Crystal, Symmetry, Method, Remark, Result
CdGe2Br6, "P-3m1, trigonal", rVV10, -, lowest zone-centre optic mode frequency (negative when imaginary) 17.56 cm-1
Rh-Ni compound RhNi2, "P-3m1, trigonal", r2SCAN+rVV10, doubtful: it includes the strain energy of another functional's geometry, formation energy 0.1 eV per atom